We ran r2SCAN+rVV10 on GaN(0001) with three F for every four top Ga atoms, after adsorption of 1.0 HF per nm² (1.05 nm² surface cell) (remark: the polar slab has an unscreened field) and found that its mean net atomic charge (Bader) of added F with 3 Ga neighbors is -0.77 e and its mean F-Ga bond length for added fluorine bonded to 3 Ga is 2.169 Å. When interstitial S in Cu2O [Pn-3m] (in the lowest form on its migration path) is calculated with HSE06 (remark: a rival form or path lies close; the supercell may bias an open shell's anisotropy; depends on the cell's size; not checked against measurements), the lowest eigenvalue of the elastic dipole tensor in charge state 0 (positive for lattice expansion) is 13.2 eV, the second-largest principal component of the elastic dipole tensor for charge state 0 (positive if the defect expands the lattice) is 15.3 eV and the largest principal value of the elastic dipole tensor in charge state 0 (positive for lattice expansion) is 16.9 eV. We ran HSE06 ΔSCF on r2SCAN+rVV10 geometries on an N atom (in C6H18N3Si; bonded to 2 C and Si) of reacted SiH(NMe2)3 (split into C6H18N3Si (on N and Si) and H (on N)) on bare β-Si3N4(0001) (coverage 0.67 per nm²) (remark: not checked against measurements; the surface is metastable, as it has a lower form; other products may be lower) and found that its E$_B$(N 1s) − E$_B$(N 1s, N bonded to 2 C and Si in gas-phase SiH(NMe2)3) is 0.09 eV. We ran PBE0-D4//rev-vdW-DF2 on the sublimation Al3(C6H18PSi2)3H6(s) → Al3(C6H18PSi2)3H6(g) (C6H18PSi2 has SMILES C[Si](C)(C)[P-][Si](C)(C)C) (molecular crystal, space group P63) (remark: the same calculation in rev-vdW-DF2 missed its lab check on differences between like compounds) and found that its electronic sublimation energy (no vibrational corrections) is 143.1 kJ/mol, its heat of sublimation at 298 K is 139.1 kJ/mol and its D4 contribution to ΔE$_{sub}$ (static) is 159.8 kJ/mol. When HCOOH(a) → CHOH(a) + O(a) on Ru(10$\bar{1}$5) precovered with 0.6 p-cymene/nm² (1.69 nm² cell, cymene: p-cymene) is calculated with harmonic transition-state theory on r2SCAN+rVV10//rev-vdW-DF2 (remark: the same calculation in rev-vdW-DF2 missed its lab check on clean surfaces' barriers; an adsorbed state may be short-lived; the barrier may be far too high, as the path may not begin at the reactant's lowest pose; the search may have missed a lower arrangement of the layer), the log10 of the forward rate constant in s⁻¹ at 200 °C is 2.5, the log10 of the forward rate constant in s⁻¹ at 300 °C is 4.3 and the log10 of the forward rate constant in s⁻¹ at 400 °C is 5.6. When Si-O bond cleavage in SiF$_2$-O of ring SiF$_2$O(SiH$_2$O)$_3$ by H$_3$PO$_4$ in water (SiO$_2$ cluster model) (3 extra explicit H2O, [etchant] = 1 M, associative pathway) is calculated with PBE0-D3(BJ)/SMD//B3LYP-D4 (remark: this method missed its lab check; the change with temperature is unreliable), the log10(k$_{Eyring}$/s⁻¹) per bond at 80 °C with 1 mol/L etchant is 2.2 and the log10(k$_{Eyring}$/s⁻¹) per bond at 160 °C with 1 mol/L etchant is 2.2. When the $\mathrm{Nb_{Hf}}$-$\mathrm{Sn_{Hf}}$ complex in monoclinic hafnium oxide (charge 0, spin 1/2, about C1 symmetry, nucleus: Hf with 7 O at 2.05 to 2.25 Å, 3.4 Å from the atom with the most spin) is calculated with PBEsol on HSE06 geometries (remark: hardly checked against measurements for such a metal; the isotropic part lacks core polarization), the isotropic hyperfine coupling constant of ¹⁷⁷Hf is 9.34 MHz and the ¹⁷⁷Hf anisotropic hyperfine parameter b (A∥ = a + 2b) is 0.63 MHz. We ran transition-state theory on HSE06-D3(BJ)//r2SCAN+rVV10 with a ωB97M-V cluster correction on the reaction Ge-O-H* + ZrCl4 → Ge-O-ZrCl3* + HCl (next cycle's ligand exchange; following O-H* + GeCl4 → O-GeCl3* + HCl and then O-GeCl3* + H2O → O-GeCl2(OH)* + HCl and then O-GeCl2(OH)* + H2O → O-GeCl(OH)2* + HCl and then O-GeCl(OH)2* + H2O → O-Ge(OH)3* + HCl; the grafted Ge is bonded to one O of the surface) on (101) face of α-cristobalite (SiO$_2$) bearing 4.9 single silanols (≡Si–OH) per square nanometre (1.63 nm² supercell) (remark: r2SCAN+rVV10 missed its lab check on barriers; a lower path may exist; the products lie above the transition state) and found that its log10(k$_f$/s⁻¹) at 100 °C starting from the adsorbed pre-reaction complex is -0.9, its log10(k$_f$/s⁻¹) at 200 °C starting from the adsorbed pre-reaction complex is 2.0, its log10(k$_f$/s⁻¹) at 300 °C starting from the adsorbed pre-reaction complex is 3.8 and its log10(k$_f$/s⁻¹) at 400 °C starting from the adsorbed pre-reaction complex is 5.1. We ran ωB97M-V//ωB97X-D3(BJ) on the gas-phase ligand exchange Ru(CH3)Cp(CO)2 + GeH4 → RuHCp(CO)2 + GeH3CH3 and found that its Eckart tunneling coefficient of the highest-lying transition state at 100 °C is 1, its Eckart tunneling coefficient of the highest-lying transition state at 200 °C is 1, its Eckart tunneling coefficient of the highest-lying transition state at 300 °C is 1 and its Eckart tunneling coefficient of the highest-lying transition state at 400 °C is 1. When vacancy-mediated migration of iridium in rhodium silicide [Pnma] (replacing rhodium, paired with a rhodium vacancy, b the shortest and c the longest axis) is calculated with RPBE on r2SCAN geometries (remark: not checked against measurements), the impurity–vacancy binding energy (positive if attractive) is 0.14 eV. We ran r2SCAN ΔSCF on HSE06 geometries on a Zr atom (bonded to 6 O at 2.06 to 2.22 Å; 2.2 Å from the defect's centre; 1.4 Å into the orthorhombic Hf0.5Zr0.5O2 from the interface) at an O vacancy (charge 0; at the interface) in a stack of amorphous Al$_2$O$_3$ with an orthorhombic Hf$_{0.5}$Zr$_{0.5}$O$_2$(100) overlayer (remark: atoms' shifts narrowly missed their lab check; one small model of the interface; the alloy is an ordered stand-in) and found that its Zr 3d CLS referenced to the mean line inside the orthorhombic Hf$_{0.5}$Zr$_{0.5}$O$_2$ without the defect is -0.97 eV. When the $\mathrm{F_{O}}$-$\mathrm{H_{i}}$ complex in alpha-alumina (net spin moment: 1 μB for charge +1, 0 μB for charge 0) is calculated with DD-r2SCAN (remark: one charge is never the lowest (negative U)), the mass-weighted atomic displacement between the relaxed +1 and 0 charge states is 4.13 amu^½ Å and the maximum atomic displacement between charge states +1 and 0 is 1.19 Å. When the band of the Ge-N stretch of N bonded to two C and Ge (one mode per cell) at the reacting site after the step SiMe3(NMe2) → SiMe3* + NMe2* on bare buckled-dimer Ge(100)-p(2×2) surface (cell area 1.3 nm²) is calculated with r2SCAN+rVV10 (remark: the product may have lower forms), the harmonic vibrational frequency is 553 cm^-1 and the harmonic vibrational frequency upon H-to-D isotopic substitution is 502 cm^-1. We ran r2SCAN on an O atom (bonded to 3 In and 1 Zn; 3.26 Å from the defect) at an O vacancy holding one H (charge +1; as H on metal; the missing O was bonded to 2 In and 1 Ga; nearest metals In at 2.1 Å, In at 2.3 Å, Ga at 2.7 Å, Zn at 3.0 Å and Ga at 3.2 Å) in amorphous In-Ga-Zn oxide (In:Ga:Zn = 2:1:3) (remark: not checked against measurements; a learned potential made the glass; includes a lasting rearrangement of the glass; without the cell's charged background, about 0.2 eV higher per unit of positive charge; with the core hole its sign may differ) and found that its O 1s XPS binding energy shift (initial-state approximation) referenced to the mean of all O sites in the defect-free film is 0.00 eV and its initial-state contribution to the O 1s binding energy shift, referenced to the same atom with no defect present is 0.31 eV. We ran PBEsol on r2SCAN geometries on K migration by the vacancy mechanism in V2N [P-31m] (on V's site, paired with a vacancy of V) (remark: not checked against measurements) and found that its impurity–vacancy binding energy (positive if attractive) is 2.82 eV. We ran HSE06-D3(BJ)//r2SCAN+rVV10 on the reaction Zn* + 2 F* + TMEDA(g) → ZnF2(TMEDA)(g) (TMEDA = tetramethylethylenediamine) at the added Zn atom (originally bonded to 5 F) on ZnF$_2$(110) slab with one more ZnF$_2$ unit (1.65 nm² surface cell) (remark: not checked against measurements) and found that its overall reaction energy per removed atom is 0.39 eV.